{"formula": "Pb solute atom at the [001] symmetric tilt Σ5 (210) grain boundary in face-centred cubic Cu", "case": "1 solute atom per 0.86 nm²", "xc": "RPBE", "remark": "the same calculation in r2SCAN missed its lab check", "segregation energy from a substitutional site in bulk Cu (negative if bound) (most stable site) [eV]": -1.01}